Simulation summary

Al substituting for Si at the Σ9 (221)[1-10] symmetric tilt grain boundary in fluorite CoSi2, substituting on the most open Si site, one solute atom per 1.27 nm² by r2SCAN (remark: not checked against measurements) => segregation energy relative to a substitutional site in bulk CoSi<sub>2</sub> (negative = favorable segregation) -0.39 eV